Relaxed structures from a DFT study of N on O's site near the interface of SiO2 on the polar faces of GaN

They can include metastable forms and reference structures, such as a clean host or a free molecule. Learned potentials proposed many of the starting structures, and made any amorphous part.

A periodic cell (Ga79H6N76O72Si33, charge +3, net moment 2 μB), relaxed in r2SCAN:
266
Lattice="11.4786 0 0 -0.4415 11.4701 0 0.483 -0.349 25.1699" pbc="T T T"
N 8.432 7.109 0.436
N 2.302 8.855 0.42
N 5.409 7.981 0.647
N 4.561 11.094 0.585
N 9.405 4.159 0.712
N 6.259 4.842 0.729
N 3.223 5.738 0.667
N 0.131 6.475 0.686
N 7.681 10.293 0.701
N 1.864 0.461 0.807
N 10.282 1.149 0.831
N 1 3.455 0.82
N 10.685 9.534 0.762
N 7.189 1.912 0.919
N 4.098 2.706 0.946
Ga 10.252 7.707 1.227
Ga 4.048 9.329 1.236
Ga 1.879 7.066 1.27
Ga 7.212 8.487 1.272
Ga 1.001 10.088 1.3
Ga 6.738 0.09 1.39
Ga 3.674 0.876 1.365
Ga 2.751 3.985 1.419
Ga 11.152 4.74 1.383
Ga 8.02 5.373 1.362
Ga 4.981 6.158 1.385
Ga 9.423 10.846 1.431
Ga 0.532 1.687 1.474
Ga 8.977 2.394 1.452
Ga 5.859 3.146 1.55
N 1.895 7.034 3.232
N 10.24 7.752 3.205
N 7.192 8.508 3.215
N 4.089 9.297 3.2
N 1.008 10.055 3.249
N 6.745 0.092 3.321
N 3.666 0.872 3.318
N 2.759 3.966 3.344
N 11.145 4.713 3.315
N 8.052 5.464 3.282
N 4.984 6.232 3.296
N 9.396 10.821 3.349
N 0.564 1.661 3.386
N 8.951 2.417 3.38
N 5.857 3.172 3.441
Ga 0.115 6.513 3.909
Ga 8.506 7.247 3.937
Ga 5.417 8.031 3.913
Ga 2.336 8.805 3.926
Ga 10.726 9.524 3.924
Ga 1.892 0.361 3.959
Ga 10.28 1.137 4.018
Ga 7.187 1.878 4.013
Ga 4.067 2.664 4.01
Ga 0.995 3.453 3.994
Ga 9.385 4.21 3.986
Ga 6.301 4.971 4.01
Ga 3.204 5.754 3.953
Ga 7.63 10.286 3.958
Ga 4.534 11.063 3.962
N 1.887 0.367 5.902
N 7.172 1.896 5.936
N 4.071 2.679 5.946
N 0.994 3.446 5.917
N 9.372 4.226 5.917
N 6.3 4.985 5.934
N 3.225 5.749 5.888
N 0.125 6.51 5.869
N 8.503 7.26 5.886
N 5.426 8.033 5.874
N 2.346 8.816 5.878
N 10.739 9.542 5.871
N 7.632 10.302 5.901
N 4.542 11.076 5.91
N 10.281 1.14 5.952
Ga 8.937 2.431 6.544
Ga 11.15 4.717 6.539
Ga 1.904 7.027 6.507
Ga 10.268 7.779 6.535
Ga 9.41 10.8 6.544
Ga 6.755 0.109 6.566
Ga 3.644 0.877 6.555
Ga 0.588 1.656 6.566
Ga 5.854 3.194 6.564
Ga 2.744 3.979 6.561
Ga 8.054 5.492 6.598
Ga 4.98 6.258 6.577
Ga 7.188 8.53 6.568
Ga 4.111 9.296 6.565
Ga 1.006 10.068 6.565
N 1.932 7.037 8.437
N 6.769 0.123 8.516
N 3.642 0.889 8.5
N 0.604 1.657 8.517
N 8.922 2.44 8.466
N 5.847 3.211 8.503
N 2.717 3.998 8.497
N 11.145 4.706 8.479
N 4.989 6.258 8.537
N 10.267 7.785 8.486
N 7.202 8.543 8.526
N 4.13 9.304 8.536
N 1.012 10.082 8.54
N 9.433 10.797 8.487
N 8.036 5.494 8.555
Ga 10.268 1.159 9.02
Ga 0.161 6.511 9.003
Ga 7.167 1.931 9.139
Ga 4.051 2.715 9.063
Ga 9.376 4.206 9.138
Ga 2.337 8.796 9.13
Ga 4.55 11.125 9.119
Ga 1.904 0.388 9.223
Ga 0.975 3.445 9.193
Ga 6.269 4.968 9.239
Ga 3.214 5.757 9.175
Ga 8.516 7.269 9.198
Ga 5.466 8.016 9.197
Ga 10.744 9.533 9.204
Ga 7.675 10.327 9.171
N 10.233 1.178 10.894
N 3.992 2.755 10.946
N 0.23 6.519 10.88
N 7.128 1.946 11.088
N 9.363 4.2 11.079
N 3.23 5.754 11.119
N 2.381 8.824 11.097
N 7.744 10.357 11.117
N 4.546 11.154 11.102
N 0.903 3.423 11.216
N 8.519 7.258 11.172
N 5.494 8.045 11.216
N 10.791 9.484 11.248
N 1.929 0.407 11.282
N 6.222 4.947 11.258
Ga 4.152 9.348 11.464
Ga 11.11 4.833 11.621
Ga 6.808 0.151 11.716
Ga 3.75 1.043 11.727
Ga 0.429 1.569 11.722
Ga 8.924 2.408 11.674
Ga 5.723 3.107 11.73
Ga 1.901 7.013 11.743
Ga 10.349 7.597 11.681
Ga 9.538 10.907 11.681
Ga 2.719 3.975 11.8
Ga 8.025 5.442 11.775
Ga 4.933 6.27 11.926
Ga 7.286 8.606 11.885
Ga 1.083 10.052 11.9
O 10.669 6.054 13.08
O 10.992 0.352 13.188
O 4.871 2.033 13.216
H 2.752 3.892 13.324
O 8.929 1.97 13.434
O 6.204 11.247 13.45
O 8.194 5.327 13.569
O 7.435 8.892 13.683
O 1.417 9.795 13.686
O 4.803 6.473 13.771
H 2.275 7.514 14.007
Si 9.834 0.922 14.255
Si 9.62 5.581 14.252
Si 7.115 10.316 14.397
O 8.539 11.084 14.72
Si 4.953 2.392 14.822
O 2.831 7.888 14.77
O 6.023 3.636 14.89
O 10.146 4.234 14.944
Si 2.308 9.551 14.968
O 3.654 10.419 14.964
Si 3.957 6.565 15.115
O 2.86 5.39 15.245
O 9.643 6.813 15.305
O 3.508 2.84 15.41
O 10.55 1.666 15.498
O 5.42 1.129 15.707
O 0.972 3.454 15.679
O 6.178 10.203 15.734
Si 10.873 3.195 15.94
Si 2.476 3.963 15.942
O 7.334 5.898 16.033
Si 4.802 11.012 15.983
Si 6.746 4.361 16.157
Si 8.521 6.969 16.443
O 1.584 9.565 16.377
O 4.705 6.881 16.525
O 7.864 3.354 16.723
O 8.226 8.555 16.66
O 10.547 9.883 16.886
O 5.556 4.529 17.261
O 10.326 3.393 17.471
O 2.544 4.229 17.509
Si 9.053 9.679 17.499
O 4.259 10.762 17.484
Si 0.514 9.604 17.581
O 8.151 11.01 17.686
Si 5.238 6.008 17.854
O 9.092 6.503 17.887
Si 8.798 3.255 18.052
O 0.569 8.185 18.373
O 0.943 10.804 18.593
O 6.571 6.486 18.686
O 8.557 1.869 18.826
Si 2.725 4.927 18.933
O 4.022 5.911 18.903
Si 4.898 -0.186 19.005
Si 8.025 0.359 18.98
O 9.406 9.24 19.034
O 6.434 0.28 19.135
O 8.322 4.403 19.112
Si 8.103 6.009 19.071
O 3.985 1.136 19.252
O 1.451 5.837 19.338
Si 0.99 7.343 19.697
O 2.957 3.68 19.91
O 4.072 10.041 20.012
Si 1.23 -0.104 20.112
Si 3.135 2.121 20.231
O 1.644 1.453 20.276
O 8.18 11.157 20.343
O 2.245 8.097 20.396
Si 9.441 10.159 20.376
O 8.554 6.648 20.49
O 10.746 11.092 20.568
O 11.188 7.214 20.712
Si 2.925 9.438 20.993
O 1.776 10.569 21.119
Si 9.708 7.439 21.306
O 9.383 9.01 21.507
O 3.976 2.225 21.613
O 5.334 0.04 22.313
O 3.385 9.041 22.546
Si 4.799 1.492 22.749
O 9.599 6.906 22.872
O 4.933 4.526 23.442
O 1.195 7.659 23.442
O 7.585 8.957 23.424
O 6.03 2.244 23.531
O 11.059 4.674 23.523
O 2.341 5.051 23.494
N 6.235 8.995 23.46
O 9.76 2.272 23.583
O 6.972 6.47 23.587
O 1.076 1.17 23.676
O 8.476 4.603 23.715
O 4.297 6.956 23.726
O 9.772 10.64 23.679
Si 2.321 8.734 23.78
Ga 5.526 10.809 23.825
O 7.682 0.021 23.87
O 3.667 1.049 23.896
Ga 0.816 5.939 23.909
Si 8.562 6.303 23.918
O 1.603 10.197 23.85
Ga 10.817 0.868 24.038
Ga 6.521 3.95 24.024
Si 3.771 5.404 24.048
Si 9.907 3.76 24.103
Si 5.777 7.424 24.099
Si 2.282 0.281 24.218
Si 8.292 10.35 24.154
H 11.138 9.279 24.913
H 1.495 3.064 24.966
H 7.644 1.514 25.064
H 4.643 2.355 25.101

A periodic cell (Ga79H6N76O72Si33, charge +1, net moment 2 μB), relaxed in r2SCAN:
266
Lattice="11.4786 0 0 -0.4415 11.4701 0 0.483 -0.349 25.1699" pbc="T T T"
N 2.3 8.844 0.424
N 8.435 7.226 0.485
N 4.589 11.118 0.59
N 9.369 4.182 0.678
N 6.239 4.875 0.731
N 3.205 5.722 0.703
N 0.102 6.478 0.689
N 5.396 8.004 0.659
N 1.873 0.451 0.827
N 0.992 3.459 0.834
N 10.699 9.558 0.814
N 7.703 10.346 0.825
N 10.296 1.174 0.885
N 7.189 1.921 0.891
N 4.096 2.717 0.955
Ga 4.048 9.348 1.226
Ga 8.006 5.43 1.258
Ga 1.86 7.053 1.262
Ga 10.247 7.733 1.252
Ga 7.191 8.547 1.34
Ga 1.014 10.085 1.32
Ga 6.758 0.116 1.407
Ga 3.689 0.888 1.356
Ga 8.972 2.431 1.432
Ga 2.74 3.981 1.438
Ga 11.109 4.736 1.353
Ga 4.973 6.163 1.388
Ga 0.544 1.694 1.49
Ga 5.867 3.178 1.526
Ga 9.443 10.881 1.493
N 8.047 5.494 3.24
N 1.885 7.041 3.235
N 10.237 7.77 3.231
N 4.082 9.314 3.203
N 6.74 0.115 3.344
N 3.666 0.884 3.322
N 11.135 4.72 3.305
N 4.972 6.252 3.307
N 7.173 8.532 3.273
N 1.01 10.064 3.272
N 0.569 1.67 3.406
N 8.942 2.433 3.377
N 5.856 3.187 3.431
N 2.753 3.971 3.362
N 9.402 10.838 3.408
Ga 0.106 6.516 3.905
Ga 8.496 7.254 3.939
Ga 5.4 8.045 3.931
Ga 2.334 8.81 3.93
Ga 10.729 9.535 3.949
Ga 1.896 0.372 3.969
Ga 10.276 1.165 4.027
Ga 7.182 1.9 4.015
Ga 4.071 2.675 4.007
Ga 0.983 3.467 3.996
Ga 9.365 4.237 3.961
Ga 6.308 4.991 3.984
Ga 3.197 5.763 3.953
Ga 7.625 10.311 3.982
Ga 4.53 11.077 3.968
N 1.885 0.374 5.915
N 7.165 1.908 5.942
N 4.067 2.685 5.948
N 0.986 3.455 5.922
N 9.361 4.239 5.906
N 6.295 4.997 5.923
N 3.218 5.756 5.89
N 0.117 6.516 5.869
N 8.495 7.27 5.893
N 5.414 8.043 5.89
N 2.342 8.822 5.884
N 10.738 9.55 5.894
N 7.625 10.316 5.926
N 4.535 11.082 5.92
N 10.276 1.156 5.965
Ga 8.931 2.446 6.543
Ga 11.138 4.724 6.534
Ga 1.897 7.032 6.508
Ga 10.261 7.784 6.54
Ga 6.745 0.122 6.577
Ga 3.641 0.885 6.564
Ga 0.585 1.665 6.572
Ga 5.848 3.209 6.562
Ga 2.739 3.986 6.561
Ga 8.045 5.502 6.596
Ga 4.974 6.264 6.578
Ga 7.178 8.539 6.577
Ga 4.102 9.304 6.579
Ga 1.006 10.073 6.579
Ga 9.406 10.812 6.553
N 1.923 7.037 8.43
N 6.757 0.129 8.528
N 3.637 0.892 8.509
N 0.6 1.659 8.522
N 8.914 2.445 8.466
N 5.837 3.219 8.503
N 2.711 4.001 8.497
N 11.134 4.706 8.473
N 4.982 6.264 8.536
N 10.256 7.789 8.489
N 7.19 8.548 8.535
N 4.12 9.307 8.546
N 9.428 10.801 8.497
N 8.026 5.5 8.554
N 1.01 10.082 8.551
Ga 10.261 1.164 9.023
Ga 0.153 6.512 9.003
Ga 7.158 1.94 9.14
Ga 4.043 2.719 9.072
Ga 9.366 4.212 9.136
Ga 4.538 11.122 9.137
Ga 1.9 0.388 9.237
Ga 0.968 3.45 9.193
Ga 6.258 4.975 9.245
Ga 3.207 5.763 9.184
Ga 8.505 7.275 9.205
Ga 5.454 8.019 9.214
Ga 2.328 8.786 9.15
Ga 10.742 9.534 9.215
Ga 7.668 10.331 9.176
N 10.227 1.177 10.897
N 0.222 6.516 10.865
N 3.983 2.752 10.954
N 7.121 1.95 11.085
N 9.351 4.201 11.073
N 3.222 5.758 11.105
N 2.369 8.793 11.097
N 7.736 10.36 11.121
N 4.531 11.144 11.12
N 0.895 3.423 11.212
N 8.505 7.265 11.177
N 5.482 8.046 11.229
N 1.924 0.401 11.286
N 6.214 4.949 11.252
N 10.788 9.481 11.254
Ga 4.123 9.333 11.496
Ga 11.102 4.838 11.608
Ga 6.797 0.154 11.71
Ga 3.743 1.042 11.749
Ga 0.427 1.565 11.717
Ga 8.917 2.41 11.673
Ga 5.716 3.114 11.735
Ga 10.347 7.588 11.676
Ga 9.534 10.902 11.686
Ga 2.713 3.992 11.8
Ga 8.012 5.446 11.776
Ga 1.889 6.992 11.792
Ga 7.269 8.612 11.897
Ga 1.093 10.03 11.927
Ga 4.913 6.261 11.958
O 10.628 6.049 13.052
O 10.971 0.335 13.187
O 4.885 2.053 13.218
H 2.722 3.927 13.324
H 1.675 6.935 13.3
O 8.942 1.991 13.437
O 6.658 -0.155 13.454
O 8.178 5.325 13.568
O 7.41 8.939 13.689
O 1.482 9.792 13.674
O 4.826 6.376 13.781
Si 9.606 5.588 14.244
Si 9.834 0.934 14.259
Si 7.088 10.361 14.411
Si 4.973 2.443 14.82
O 8.519 11.119 14.751
O 6.073 3.656 14.872
O 10.141 4.25 14.948
O 3.2 8.103 14.881
Si 2.412 9.514 14.945
O 3.565 10.669 14.966
Si 3.954 6.689 15.106
O 2.83 5.512 15.301
O 9.647 6.833 15.28
O 3.529 2.937 15.354
O 10.593 1.687 15.472
O 0.992 3.518 15.655
O 6.122 10.254 15.725
O 5.453 1.22 15.754
Si 10.907 3.218 15.922
Si 2.498 4.053 15.915
O 7.39 5.862 16.044
Si 4.76 11.1 15.981
Si 6.792 4.334 16.161
O 1.577 9.566 16.319
Si 8.544 6.964 16.441
O 4.805 6.805 16.524
O 7.92 3.314 16.7
O 8.222 8.547 16.654
O 10.542 9.891 16.872
O 5.637 4.462 17.301
O 10.372 3.379 17.463
O 2.596 4.173 17.503
Si 0.534 9.603 17.522
Si 9.056 9.67 17.488
O 4.254 10.82 17.496
O 8.147 10.995 17.681
Si 5.287 5.959 17.844
O 9.137 6.503 17.878
Si 8.843 3.229 18.037
O 0.563 8.184 18.328
O 0.958 10.793 18.56
O 6.615 6.453 18.69
O 8.6 1.847 18.822
Si 2.759 4.904 18.911
O 4.074 5.858 18.905
Si 4.913 -0.168 19.022
Si 8.043 0.345 18.983
O 9.402 9.214 19.017
O 6.453 0.289 19.15
O 8.375 4.385 19.087
Si 8.148 5.991 19.058
O 4.013 1.155 19.309
O 1.48 5.831 19.262
Si 1.011 7.331 19.63
O 2.936 3.678 19.929
O 4.087 10.042 20.012
Si 1.235 -0.123 20.078
O 1.643 1.433 20.265
Si 3.124 2.123 20.265
O 2.272 8.085 20.314
O 8.192 11.123 20.337
Si 9.455 10.125 20.362
O 8.604 6.631 20.47
O 10.75 11.075 20.529
O 11.238 7.181 20.674
Si 2.922 9.416 20.957
O 1.769 10.539 21.091
Si 9.767 7.397 21.292
O 9.442 8.974 21.489
O 3.92 2.239 21.672
O 5.34 0.068 22.284
O 3.338 8.97 22.507
Si 4.787 1.494 22.774
O 9.666 6.818 22.842
N 5.649 8.99 23.426
O 4.923 4.444 23.504
O 11.032 4.592 23.501
O 1.187 7.605 23.455
O 6.017 2.196 23.585
O 9.777 2.199 23.605
O 8.35 4.371 23.602
O 2.305 4.976 23.554
O 6.976 6.496 23.607
O 1.1 1.153 23.701
O 7.79 -0.234 23.772
O 4.258 6.859 23.756
O 8.101 8.637 23.782
Si 2.304 8.691 23.78
O 9.891 10.592 23.815
Ga 5.579 10.872 23.804
O 3.684 0.997 23.924
Ga 0.753 5.875 23.9
Si 8.51 7.063 23.93
O 1.616 10.168 23.855
Si 9.785 3.743 24.021
Ga 6.606 3.955 23.962
Ga 10.839 0.851 24.084
Si 3.748 5.319 24.083
Si 5.727 7.396 24.111
Si 2.29 0.25 24.237
Si 8.415 10.157 24.235
H 7.655 1.543 25.036
H 1.489 3.06 24.98
H 11.13 9.335 24.968
H 4.66 2.391 25.11

A periodic cell (Ga79H6N76O72Si33, charge +3), relaxed in r2SCAN:
266
Lattice="11.4786 0 0 -0.4415 11.4701 0 0.483 -0.349 25.1699" pbc="T T T"
N 8.48 7.135 0.43
N 2.343 8.866 0.4
N 5.48 8.073 0.544
N 3.295 5.799 0.621
N 9.457 4.178 0.7
N 6.309 4.862 0.697
N 0.179 6.49 0.679
N 7.747 10.393 0.707
N 1.948 0.484 0.809
N 10.372 1.188 0.836
N 7.243 1.918 0.848
N 1.069 3.49 0.809
N 10.739 9.554 0.787
N 4.14 2.718 0.904
N 4.593 11.108 0.889
Ga 1.929 7.089 1.246
Ga 10.3 7.725 1.218
Ga 7.255 8.552 1.218
Ga 4.099 9.332 1.204
Ga 8.069 5.395 1.34
Ga 5.059 6.236 1.304
Ga 1.064 10.107 1.293
Ga 6.777 0.121 1.386
Ga 3.731 0.901 1.415
Ga 9.029 2.409 1.417
Ga 2.827 4.037 1.371
Ga 11.205 4.758 1.371
Ga 9.498 10.89 1.438
Ga 0.62 1.717 1.467
Ga 5.907 3.16 1.502
N 5.038 6.267 3.243
N 1.935 7.054 3.218
N 10.284 7.772 3.204
N 7.239 8.544 3.185
N 4.127 9.296 3.214
N 6.803 0.128 3.339
N 2.813 3.999 3.312
N 11.19 4.731 3.307
N 8.097 5.487 3.265
N 1.055 10.079 3.253
N 3.696 0.912 3.372
N 0.614 1.687 3.385
N 8.989 2.439 3.355
N 5.901 3.192 3.404
N 9.449 10.848 3.357
Ga 3.259 5.787 3.917
Ga 0.158 6.531 3.895
Ga 8.544 7.274 3.913
Ga 5.47 8.052 3.894
Ga 2.377 8.82 3.921
Ga 10.773 9.543 3.918
Ga 7.679 10.312 3.947
Ga 4.58 11.078 3.937
Ga 1.927 0.382 3.971
Ga 10.324 1.169 4.005
Ga 7.23 1.907 4.004
Ga 4.112 2.702 4.002
Ga 1.05 3.48 3.976
Ga 9.426 4.23 3.966
Ga 6.34 4.996 3.969
N 1.914 0.383 5.915
N 10.312 1.163 5.947
N 7.202 1.921 5.932
N 4.105 2.704 5.944
N 1.03 3.466 5.909
N 9.402 4.244 5.906
N 6.329 5.005 5.907
N 3.26 5.77 5.867
N 0.155 6.526 5.862
N 8.531 7.28 5.873
N 5.462 8.05 5.864
N 2.375 8.83 5.882
N 10.771 9.558 5.873
N 7.665 10.32 5.898
N 4.573 11.09 5.903
Ga 3.677 0.893 6.542
Ga 8.967 2.45 6.537
Ga 2.779 4.002 6.547
Ga 11.179 4.734 6.526
Ga 1.933 7.039 6.495
Ga 10.296 7.794 6.527
Ga 9.441 10.82 6.537
Ga 6.783 0.127 6.554
Ga 0.617 1.677 6.564
Ga 5.887 3.22 6.553
Ga 8.081 5.512 6.581
Ga 5.012 6.276 6.56
Ga 7.217 8.549 6.563
Ga 4.142 9.311 6.556
Ga 1.036 10.08 6.57
N 1.943 7.045 8.431
N 6.784 0.136 8.51
N 3.659 0.901 8.494
N 0.623 1.671 8.52
N 8.94 2.452 8.461
N 5.863 3.23 8.496
N 2.735 4.015 8.492
N 11.16 4.717 8.472
N 8.051 5.509 8.546
N 5.007 6.275 8.525
N 10.28 7.796 8.484
N 7.217 8.555 8.526
N 4.147 9.312 8.53
N 1.032 10.09 8.547
N 9.451 10.81 8.485
Ga 10.286 1.17 9.023
Ga 0.175 6.519 9.008
Ga 7.182 1.942 9.13
Ga 4.07 2.722 9.054
Ga 9.389 4.218 9.134
Ga 2.357 8.8 9.138
Ga 4.564 11.131 9.117
Ga 1.924 0.396 9.228
Ga 0.992 3.458 9.187
Ga 6.282 4.985 9.24
Ga 3.237 5.773 9.167
Ga 8.53 7.283 9.202
Ga 5.479 8.029 9.208
Ga 10.762 9.544 9.21
Ga 7.692 10.34 9.171
N 10.237 1.186 10.899
N 3.984 2.768 10.938
N 0.223 6.525 10.883
N 7.126 1.957 11.077
N 9.361 4.206 11.073
N 3.228 5.78 11.102
N 2.385 8.81 11.092
N 7.743 10.368 11.12
N 4.539 11.16 11.095
N 0.902 3.436 11.221
N 8.516 7.272 11.181
N 5.492 8.054 11.227
N 10.793 9.489 11.24
N 1.933 0.408 11.293
N 6.216 4.962 11.255
Ga 4.142 9.354 11.49
Ga 11.101 4.846 11.636
Ga 6.799 0.163 11.71
Ga 3.752 1.052 11.745
Ga 0.433 1.57 11.713
Ga 8.92 2.414 11.678
Ga 5.722 3.124 11.728
Ga 10.349 7.607 11.689
Ga 9.536 10.907 11.695
Ga 2.725 4.005 11.773
Ga 8.019 5.455 11.781
Ga 1.9 7.015 11.772
Ga 7.272 8.622 11.903
Ga 1.089 10.035 11.927
Ga 4.921 6.283 11.979
O 10.636 6.021 13.098
O 10.918 0.301 13.206
O 4.867 2.051 13.197
H 2.743 3.99 13.308
H 1.672 6.961 13.291
O 6.601 -0.186 13.442
O 8.905 1.973 13.435
O 8.17 5.312 13.567
O 7.38 8.934 13.698
O 1.398 9.704 13.67
O 4.748 6.404 13.797
Si 9.782 0.91 14.274
Si 9.583 5.569 14.281
Si 7.028 10.349 14.421
Si 4.914 2.418 14.81
O 8.441 11.12 14.791
O 6.021 3.619 14.913
O 3.495 10.606 14.926
O 10.07 4.237 15.035
O 3.072 8.043 14.986
Si 2.316 9.474 14.96
Si 3.881 6.651 15.145
O 3.448 2.893 15.306
O 2.77 5.451 15.308
O 9.584 6.82 15.314
O 10.538 1.659 15.489
O 5.371 1.181 15.729
O 0.923 3.488 15.734
O 6.045 10.233 15.727
Si 2.443 3.996 15.946
Si 10.836 3.176 15.982
Si 4.667 11.066 15.956
O 7.361 5.766 16.087
Si 6.736 4.253 16.226
O 1.457 9.622 16.314
Si 8.479 6.903 16.479
O 4.742 6.73 16.56
O 8.103 8.481 16.697
O 7.828 3.2 16.792
O 10.407 9.848 16.907
O 5.58 4.397 17.358
O 10.289 3.276 17.53
O 2.618 4.094 17.53
Si 0.424 9.62 17.524
Si 8.931 9.609 17.516
O 4.11 10.828 17.463
O 8.036 10.944 17.773
Si 5.218 5.893 17.892
O 9.076 6.462 17.924
Si 8.767 3.149 18.119
O 0.495 8.216 18.35
O 0.783 10.847 18.547
O 6.553 6.396 18.729
Si 2.684 4.855 18.935
Si 4.719 -0.148 18.987
Si 7.865 0.303 19.014
O 8.507 1.772 18.962
O 4.011 5.794 18.96
O 6.289 0.254 19.126
O 8.32 4.331 19.149
Si 8.086 5.941 19.101
O 9.237 9.171 19.064
O 1.391 5.805 19.179
O 3.866 1.19 19.298
Si 0.947 7.297 19.605
O 2.774 3.658 20.005
O 3.879 10.072 19.976
Si 1.051 -0.133 20.082
Si 3.01 2.108 20.342
O 2.227 7.987 20.323
O 1.54 1.379 20.377
Si 9.321 10.077 20.39
O 8.54 6.592 20.52
O 7.865 10.942 20.49
O 10.5 11.167 20.459
O 11.172 7.159 20.654
Si 2.76 9.379 20.935
O 1.485 10.38 21.054
Si 9.722 7.371 21.305
O 9.396 8.957 21.525
O 3.844 2.183 21.734
O 5.559 0.26 21.795
Ga 6.515 10.748 22.152
O 3.309 9.069 22.461
Si 4.905 1.434 22.686
O 9.67 6.859 22.868
N 6.46 8.992 23.059
O 4.982 4.559 23.401
O 1.191 7.679 23.437
O 7.937 -0.031 23.516
O 6.092 2.253 23.466
O 11.148 4.652 23.514
O 2.421 5.144 23.452
O 9.881 2.261 23.583
O 7.011 6.464 23.583
O 7.801 8.868 23.57
O 1.25 1.206 23.694
O 8.541 4.602 23.705
O 4.395 7.041 23.65
O 3.915 0.728 23.82
Si 2.331 8.745 23.759
O 9.956 10.611 23.766
Ga 0.864 5.952 23.897
Si 8.596 6.314 23.915
O 1.586 10.188 23.88
Ga 10.973 0.874 24.045
Ga 6.561 3.974 23.981
Si 3.857 5.496 23.991
Si 5.88 7.59 23.951
Si 9.976 3.762 24.09
Si 2.421 0.245 24.214
Si 8.436 10.322 24.157
H 11.19 9.316 24.938
H 7.67 1.525 24.993
H 1.548 3.083 24.955
H 4.697 2.316 25.059
